r2SCAN meta-GGA gives GaIrTiMg [F-43m] a hole mass (harmonic mean over directions) of 0.678 m_e. r2SCAN meta-GGA predicts that Al2Na2SeS3 [P1] (remark: doubtful) has a hole mass (harmonic mean over directions) of 1.692 m_e. DFT-LDA gives NbAu3Se2Te2 [Cmm2] a hole mass (harmonic mean over directions) of 0.353 m_e. vdW-DF3-opt2 predicts that Ge2As2O [Cmc2_1] has a hole mass (harmonic mean over directions) of 0.336 m_e. DFT (PBEsol) predicts that Ga3AlSbP3 [Pm] (remark: doubtful: the gap is so narrow that the bands may be inverted) has a hole mass (harmonic mean over directions) of 0.186 m_e. DFT (PBEsol) gives AuRb2H [R-3m] a hole mass (harmonic mean over directions) of 0.645 m_e, a shear modulus (Hill average) of 5.61 GPa, a Young's modulus (Hill average) of 14.35 GPa, an elastic constant C11 of 15.34 GPa and an elastic constant C12 of 6.75 GPa. HSE06+D3(BJ) gives Ga2S2BrI [Pmm2] (remark: doubtful) a hole mass (harmonic mean over directions) of 0.432 m_e. r2SCAN meta-GGA predicts that KTlGeCl6 [F-43m] (remark: doubtful) has a hole mass (harmonic mean over directions) of 1.534 m_e. DFT (PBEsol) gives CdScTlF6 [P312] a hole mass (harmonic mean over directions) of 1.629 m_e, a shear modulus (Hill average) of 10.62 GPa, a Young's modulus (Hill average) of 28.59 GPa, an elastic constant C11 of 66.93 GPa and an elastic constant C12 of 43.98 GPa. DFT-LDA gives ZnCdBe2Se4 [R3m] a hole mass (harmonic mean over directions) of 0.405 m_e. DFT (PBEsol) gives GaAl6As7 [R3m] a hole mass (harmonic mean over directions) of 0.230 m_e, a shear modulus (Hill average) of 40.07 GPa, a Young's modulus (Hill average) of 101.4 GPa, an elastic constant C11 of 133.0 GPa and an elastic constant C12 of 45.41 GPa. mTASK predicts that Tl6AsPO8 [P3] has a hole mass (harmonic mean over directions) of 1.645 m_e. DFT-LDA gives Cu2InAlSe2S2 [P1] a hole mass (harmonic mean over directions) of 0.369 m_e. r2SCAN meta-GGA predicts that VGaBa2O6 [Fm-3m] (remark: doubtful) has a hole mass (harmonic mean over directions) of 1.361 m_e. DFT (PBEsol) gives BiNiLa [F-43m] a hole mass (harmonic mean over directions) of 0.178 m_e, a shear modulus (Hill average) of 42.40 GPa, a Young's modulus (Hill average) of 108.3 GPa, an elastic constant C11 of 181.0 GPa and an elastic constant C12 of 31.09 GPa. r2SCAN meta-GGA gives K2Fr2OBrCl [I4mm] (remark: doubtful) a hole mass (harmonic mean over directions) of 1.874 m_e. DFT (PBEsol) gives InAlGa2S6 [Cm] (remark: doubtful) a hole mass (harmonic mean over directions) of 1.482 m_e. BEEF-vdW predicts that Sr2Ag3NaS4 [Cm] has a hole mass (harmonic mean over directions) of 0.535 m_e. TM predicts that Ba2In2O5 [P4/mmm] (remark: doubtful: the gap is so narrow that the bands may be inverted) has a hole mass (harmonic mean over directions) of 0.749 m_e. r²SCAN+rVV10+SOC predicts that CaBaF4 [I4_1/amd] (remark: doubtful) has a hole mass (harmonic mean over directions) of 3.301 m_e. mBEEF gives Ba4O3 [P-43m] a hole mass (harmonic mean over directions) of 0.570 m_e. DFT-LDA gives Al4Ga3Sb7 [R3m] a hole mass (harmonic mean over directions) of 0.088 m_e. vdW-DF3-opt1 predicts that ScBiOS2 [Ima2] has a hole mass (harmonic mean over directions) of 1.428 m_e. DFT (PBEsol) gives ZnMgLi2As2 [P-4m2] a hole mass (harmonic mean over directions) of 0.188 m_e, a shear modulus (Hill average) of 39.75 GPa, a Young's modulus (Hill average) of 95.63 GPa, an elastic constant C11 of 108.7 GPa and an elastic constant C12 of 22.52 GPa. r2SCAN meta-GGA predicts that ZnSrBaTeO6 [Cm] (remark: doubtful: two programs disagree under PBEsol) has a hole mass (harmonic mean over directions) of 1.317 m_e. r2SCAN meta-GGA predicts that Zn3HgS3Se [R3m] has a hole mass (harmonic mean over directions) of 0.390 m_e. r²SCAN+D3(BJ) predicts that SnRaNa2Se4 [I-42m] has a hole mass (harmonic mean over directions) of 1.090 m_e and a highest zone-centre vibration of the computed cell of 237.0 cm⁻¹. HLE17 predicts that Al2GaIn2P5 [I-4m2] has a hole mass (harmonic mean over directions) of 0.315 m_e. DFT (PBEsol) gives Al4PAs2Sb [I-4] a hole mass (harmonic mean over directions) of 0.245 m_e, a shear modulus (Hill average) of 37.47 GPa, a Young's modulus (Hill average) of 95.36 GPa, an elastic constant C11 of 104.3 GPa and an elastic constant C12 of 52.75 GPa. r2SCAN meta-GGA gives Sn2Hg2ZnS5 [I-4m2] a hole mass (harmonic mean over directions) of 0.719 m_e. DFT (PBEsol) gives Li2SiN2 [I4/mmm] (in the Li2CN2 lattice) a hole mass (harmonic mean over directions) of 1.382 m_e. r2SCAN meta-GGA gives CdNaCsS2 [I-4m2] a hole mass (harmonic mean over directions) of 0.927 m_e.